Simulation summary

Compound & Space group & Theory & Modulus of rigidity [GPa] & Young's modulus [GPa] \\
\hline
γ-MoC & P-6m2 & DFT-r2SCAN & 254 & 618 \\